DFT results

With r2SCAN meta-GGA, we obtain for an H atom (neighbours Zn at 1.77 Å (which has 3 O), Zn at 1.87 Å (4 O); nearest O at 2.51 and 2.60 Å) with the most spin in its sphere at interstitial H (charge 0; as H on metal; nearest metals Zn at 1.8 Å, Zn at 1.9 Å, Zn at 3.0 Å, Ga at 3.2 Å and Zn at 3.3 Å) in a-Ga-Zn-O (cation ratio Ga:Zn = 1:1) (remark: a learned potential made the glass; the structure isn't a minimum in HSE06; this form is never the stable one in HSE06) a local s spin magnetization inside the PAW sphere of 0.191 electrons. With LAK with a full core hole on r2SCAN geometries, we obtain for an O atom (neighbours Zn at 2.02 Å (which has 4 O), Zn at 2.04 Å (4 O), In at 2.13 Å (5 O), In at 2.57 Å (6 O), In at 2.62 Å (5 O); 1.77 Å from the defect) at an O vacancy (charge +2; the missing O was bonded to 3 In and 1 Zn; nearest metals In at 2.0 Å, In at 2.2 Å, In at 2.6 Å, Zn at 2.8 Å and Zn at 2.9 Å) in a-In-Zn-O (cation ratio In:Zn = 1:3) (spectral broadening 1 eV, measured ZnO peak used as the energy calibration standard) (remark: not checked against measurements; a learned potential made the glass; includes a lasting rearrangement of the glass) a maximum cross-section σ$_{max}$ of the 1st of 3 O K-edge absorption peaks of 1.02 Mb, an O K-edge XAS peak cross-section (peak 2 of 3) of 0.72 Mb and an O K-edge absorption cross section at the 3rd of 3 peaks of 0.42 Mb. With BEEF-vdW on rev-vdW-DF2 geometries, we obtain for an ordered monolayer of the sulfonic acid C4H10O3S (R-SO3H → RSO3* + H*, R = butyl, H* on a surface anion) on pristine α-Al$_{2}$O$_{3}$(0001) (2-molecule cell, 3.41 molecules/nm²) (remark: this kind of calculation missed its lab check; such changes were mostly too negative) a work function shift relative to the uncoated surface, from the vacuum potential step in the absence of band bending of 0.04 eV. With r2SCAN meta-GGA, we obtain for Al$_{0.75}$Sc$_{0.25}$N (wurtzite), Ga content 8.33% of cation sites ((0001) layer biaxially strained by +3%, one quasi-random Al$_{32}$Sc$_{12}$Ga$_{4}$N$_{48}$ structure, one polar domain) (remark: not checked against measurements) an elastic stiffness C$_{11}$ of 293 GPa, an elastic stiffness C$_{12}$ of 117 GPa, an elastic stiffness C$_{13}$ of 119 GPa, an elastic stiffness C$_{33}$ of 188 GPa and an elastic stiffness C$_{44}$ of 119 GPa. Calculations on an N atom (bonded to H and C) of gaseous isocyanic acid (HNCO) (free molecule) with HSE06 ΔSCF on r2SCAN+rVV10 geometries yield a N 1s core ionization energy (vacuum-level reference, calibrated using one measured peak) of 406.45 eV and a N 1s binding energy shift relative to N bonded to 3 H in gas-phase NH$_{3}$ of 0.93 eV. With PBEsol on rescaled r2SCAN geometries, we obtain for a free-standing 2.99 nm thick (0001) film of Ru (P63/mmc) (14 atomic layers, with 7.9 N atoms/nm² adsorbed in an ordered layer on the top face, 300 K, current along [1-100]) (remark: not checked against measurements) a Sharvin conductance per unit width with E$_{F}$ shifted by -0.2 eV of 49.8 G₀/nm, a Sharvin conductance per unit width with E$_{F}$ shifted by -0.1 eV of 51.0 G₀/nm, a Sharvin conductance per unit width with E$_{F}$ shifted by +0.1 eV of 51.7 G₀/nm and a Sharvin conductance per unit width with E$_{F}$ shifted by +0.2 eV of 52.8 G₀/nm. With DD-PBE0 on HSE06 geometries, we obtain for interstitial Ti in 4H-SiC (P63mc) (4H polytype, charge +3, spin 1/2, about Cs symmetry, nucleus: Si with 4 C at 1.77 to 2.04 Å and 1 Ti at 2.31 Å, 2.31 Å from the atom with the most spin, mean of 2 alike) a Voronoi atomic spin population ρ of 0.013 electrons. With DFT (PBEsol), we obtain for monoclinic (P21/c) HfO2 with Al on 12.5% of the cation sites and compensating vacancies on 3.12% of the O sites, with the dopants filling adjacent cation planes in turn, normal to the polar phase's a axis (stress-free, Hf28Al4O62 cell) a mean static k value at fixed strain of 17.9, a smallest principal component of the clamped static dielectric tensor of 14.9, an intermediate principal value of the clamped static dielectric tensor of 18.8 and a greatest principal value of the static relative permittivity tensor at zero strain change of 19.9. With r2SCAN+rVV10, we obtain for planar-constrained hexagonal h-AlN with 8.33% of the cations replaced by Mg and 8.33% by Si (relaxed lattice parameters and positions (zero stress), one Al$_{40}$Mg$_{4}$Si$_{4}$N$_{48}$ SQS, no configurational averaging) an effective coordination number around Al of 4.6, an average bond length of Al of 1.944 Å, an effective coordination number around Mg of 4.8, an average bond length of Mg of 2.052 Å, an effective coordination number around Si of 4.7 and an average bond length of Si of 1.847 Å. Calculations on a free-standing 1.84 nm thick (010) film of NiSi (Pnma, No. 62) (11 atomic planes, ordered array of 3.5 F adatoms per nm² on the upper surface) with PBEsol on rescaled r2SCAN geometries yield a DOS at E$_{F}$ per conductor atom of 0.337 states/(eV atom). Calculations on a Σ5 (001) twist bicrystal of bcc Mo with F at the interface (interstitial, 1.01 solute atoms/nm²) with r2SCAN + Landauer transport (remark: this method missed its lab check on pure metals' clean boundaries; may not be converged) yield an excess specific resistance relative to the clean boundary of 0.080 fΩ m², a RA product of 1.20 fΩ m², a mean electron reflection probability of 59.7 % and a Landauer–Büttiker conductance per unit area of 0.4987 ×10¹⁵ S/m². With ωB97M-V//PBE0-D3(BJ), we obtain for gaseous Sn(OMe)2 an electronic ground-state spin multiplicity of 1. Calculations on a Si dangling bond (backed by two Si and one O) near the interface of Al2O3 on Si(001) (0.6 Å into the Si from interface 2, the lower (001) face of Si against Al2O3, total charge 0, reaction: Si-H → bare Si + H in a nearby bond) with HSE06 hybrid DFT (remark: one path at one site in one model; this method missed its lab check) yield a barrier for the forward reaction of 2.71 eV, a reverse barrier of 0.62 eV and a ΔE$_{rxn}$ of 2.08 eV. Calculations on the etch step (*Si)(*SiH)2Si(OH) + HF(g) → (*Si)(*SiH)SiF(OH) + *SiH2 (HF breaking the Si-Si chain bond) on Si(110) with a single hydrogen atom chemisorbed on each first-layer silicon atom (1.25 nm² surface cell) with r2SCAN+rVV10 (remark: its k-points omit Γ, so the gap may be too wide) yield a HOMO level of the slab before the etch step (E$_{vac}$ = 0) of -5.38 eV and a slab LUMO energy vs. vacuum before the reaction step of -3.31 eV. Calculations on the reaction GeH4(g) → GeH3* + H* (dissociative adsorption; GeH3 goes to the Ga atom and H to the Si atom) at the two atoms of one dimer (bare Si and bare Ga) on clean silicon (001) surface with a 2×1 reconstruction (2.36 nm² surface cell) with transition-state theory on RPBE//r2SCAN+rVV10 (remark: r2SCAN+rVV10 missed its lab check on barriers) yield a common logarithm of the barrier-crossing frequency per free site, in s⁻¹, from the gas at 1 Torr and 400 °C of 0.0, a common logarithm of the barrier-crossing frequency per free site, in s⁻¹, from the gas at 1 Torr and 600 °C of 1.0, a common logarithm of the barrier-crossing frequency per free site, in s⁻¹, from the gas at 1 Torr and 800 °C of 1.6 and a common logarithm of the barrier-crossing frequency per free site, in s⁻¹, from the gas at 1 Torr and 1000 °C of 2.1. Calculations on the gas-phase reaction La(NiPr2)3 → La(NiPr2)2 + NiPr2 with r2SCAN-D4//PBE0-D3(BJ) (remark: not checked against measurements) yield an enthalpy of bond dissociation at 298 K of 328.0 kJ/mol. Calculations on dissociative electron capture by gaseous PdOBr to give PdO⁻ and atomic bromine with PBE0-D3(BJ)//ωB97X-D3(BJ) (remark: not checked against measurements) yield a thermochemical threshold E$_{th}$(0 K) of 1.09 eV. Calculations on the gas-phase dissociative electron attachment e⁻ + Si(iPr)Cl3 → SiCl3 + iPr⁻ with B2GP-PLYP-D3(BJ)//ωB97X-D3(BJ) (remark: not checked against measurements) yield a thermochemical threshold E$_{th}$(0 K) of 4.03 eV. Calculations on a neutral P atom on Ge's site in Cl-passivated Ge(001)-(2×1) (1.28 nm² surface cell) with r2SCAN+rVV10 yield a d$_{avg}$ of the P–host bonds with P in atomic layer 6 of 2.42 Å, a mean length of the P atom's bonds to the host (in the ninth atomic layer) of 2.42 Å and a mean length of the P atom's bonds to the host (in the top atomic layer, without that site's Cl) of 2.39 Å. With harmonic transition-state theory on r2SCAN+rVV10//rev-vdW-DF2, we obtain for cleavage of hydrogen from surface-bound CH$_{3}$CH$_{2}$CH$_{2}$C, with CH$_{3}$CH$_{2}$CHC and H both staying adsorbed, on Mo$_{3}$Si(110) terminated by silicon (remark: the same calculation in rev-vdW-DF2 missed its lab check on barriers) a log10 of the rate constant of the forward reaction in s⁻¹ at 200 °C of 8.9, a log10 of the rate constant of the forward reaction in s⁻¹ at 300 °C of 9.6, a log10 of the rate constant of the forward reaction in s⁻¹ at 400 °C of 10.1 and a lg(k$_{rev}$/s⁻¹) at 300 °C, site-normalised, unit coverages of 10.8. Calculations on As on In's site in ZnInGaO4 (R3m) (ordered model, charge +2, no free-carrier scattering, 1e20 defects/cm³, averaged over directions) with PBEsol (partly with r2SCAN force constants) + T-matrix and Boltzmann transport (remark: the same calculation in r2SCAN missed its lab check on dopants that give free carriers; the defect's scattering is probably a little low; the real, disordered material conducts heat much less well) yield a 300 K lattice thermal conductivity with phonon MFPs boundary-limited to 20 nm of 4.80 W/m-K, a 300 K lattice thermal conductivity with phonon MFPs boundary-limited to 100 nm of 8.23 W/m-K and a 300 K lattice thermal conductivity with phonon MFPs boundary-limited to 1000 nm of 14.0 W/m-K. With r2SCAN+rVV10, we obtain for the band of the rock of CH3 bonded to Si (the highest in wavenumber of 3 such; 2 modes per cell) at the reacting site after the step N-H* + SiMe3Cl → N-SiMe2Cl* + CH4 on β-Si$_{3}$N$_{4}$(0001) with surface densities of 6.0 nm⁻² for NH$_{2}$ and 6.0 nm⁻² for NH (cell area 1.5 nm²) (remark: not checked against measurements; the product may have lower forms) an infrared band strength per cell for out-of-plane polarisation of 6.2 km/mol. Calculations on the aqueous species InCl(OH)(H$_{2}$O)$_{4}$⁺ (octahedral, S = 0) with B3LYP-D4/C-PCM with 12 explicit outer waters yield an average indium–chlorine bond length of 2.472 Å, a d$_{avg}$(In–OH) of 2.114 Å, an average In–OH₂ bond length of 2.255 Å, a total number of HBs donated to the outer solvating waters of 9 and a number of solute–outer water hydrogen bonds with the solute as acceptor of 5. Calculations on thermal ALD of RuSi on Ru/Si-terminated CsCl-type RuSi(110) from Ru(tmm)(CO)3, then SiCl4, then H2 (doses: 10 Pa for 2 s then 100 Pa for 10 s then 100 Pa for 10 s, with 5 s purges, tmm: trimethylenemethane) with a mean-field microkinetic model on RPBE//rev-vdW-DF2 (worse than guessing on published processes) (remark: this model missed its lab check; the model has no sink for the precursor's carbon, so any that stays limits growth; some by-products' volatility is assumed; no growth of RuSi; that may be false, as this functional puts deposition too far uphill) yield a net Ru growth per cycle at 400 °C of 0.00 atoms/nm² and a net Si growth per cycle at 400 °C of 0.00 atoms/nm². With HSE06 hybrid DFT, we obtain for the point defect Al$_{\mathrm{Ga}}$ in wurtzite GaN (P6$_{3}$mc, No. 186) a closest aluminum–nitrogen distance, charge state 0 of 1.90 Å and an aluminum displacement from the lattice site in the 0 charge state of 0.01 Å. With transition-state theory on rev-vdW-DF2//r2SCAN+rVV10, we obtain for the reaction O-H* + CoCp2 → O-Co(C5H5)* + CpH (CoCp2 = bis(cyclopentadienyl)cobalt) at a full inhibitor layer of acetic acid (bound by AcOH + OH* → C2H3O2* + H2O; 3.4 per nm²), less one molecule per cell, on a-SiO$_{2}$ (4.1 OH/nm²) (10 Pa gas pressure, 1.45 nm² cell) (remark: not checked against measurements; its electronic state is in doubt; one patch of a glass that a learned potential made; the slab has a lower form; with estimated vibrations) a decadic logarithm of the rate constant for release of the gaseous product from the surface in s⁻¹ at 250 °C of 9.7. With r2SCAN+rVV10, we obtain for one Zn atom on free-standing monolayer h-BN with a single B vacancy (remark: not checked against measurements; leaving the opening costs more) a penetration barrier through the sheet from the landing site of 0.60 eV. With HSE06 on r2SCAN geometries, we obtain for vacancy-assisted cobalt migration in TaB$_{2}$ (P6/mmm, No. 191) (Ta-site substitutional–vacancy pair, vacancy also on the Ta site) (remark: not checked against measurements; an upper bound; a hybrid on so coarse a k-mesh is unreliable in a metal; activation energies built on it missed their lab check) a migration barrier within the (001) plane of 4.80 eV. Calculations on the (10$\bar{1}$4)[1$\bar{2}$10] STGB in hcp Os with r2SCAN meta-GGA yield a shortest Os-Os contact of 2.52 Å. Calculations on a freestanding (100)-oriented antipolar Pbca HfO$_{2}$ thin film with a thickness of 5 cation layers (indexed with a = 10.0 Å, b = 5.2 Å, c = 5.0 Å, no adsorbates) with r2SCAN+rVV10 (remark: not checked against measurements) yield an average Bader charge per cation in cation layer 1 from the higher-E$_{vac}$ surface of 2.57 e, an average Bader charge per cation in cation layer 2 from the higher-E$_{vac}$ surface of 2.65 e, an average Bader charge per cation in cation layer 3 from the higher-E$_{vac}$ surface of 2.66 e, an average Bader charge per cation in cation layer 4 from the higher-E$_{vac}$ surface of 2.64 e and an average Bader charge per cation in cation layer 5 from the higher-E$_{vac}$ surface of 2.59 e. Calculations on the point defect V$_{\mathrm{Cu}}$ in AlCu (C2/m, No. 12) (Cu 4i site having Al as its 1NN at 2.49 Å, cell setting with β = 125°) with r2SCAN meta-GGA yield an Ω$_{rel}$ (supercell size: 240 sites) of -4.2 Å³ and a shortest vacancy–Al distance of 2.38 Å. With LAK on r2SCAN geometries, we obtain for an O atom (neighbours Ga at 1.83 Å (which has 4 O), Zn at 1.89 Å (4 O), Zn at 1.91 Å (4 O); 2.87 Å from the defect) at an O vacancy (charge +1; the missing O was bonded to 2 Ga and 2 Zn; nearest metals Zn at 1.4 Å, Ga at 1.8 Å, Zn at 2.3 Å, Ga at 2.3 Å and Ga at 3.4 Å) in amorphous phase of In-Ga-Zn-O with 1:3:2 cation stoichiometry (remark: not checked against measurements; a learned potential made the glass; this form is never the stable one in HSE06) a ¹⁷O isotropic hfcc of -39.9 MHz, a principal value of A(¹⁷O) with the smallest magnitude of -28.4 MHz, a ¹⁷O HFC tensor principal value of intermediate magnitude of -28.6 MHz and a largest-magnitude ¹⁷O A-tensor principal component of -62.6 MHz.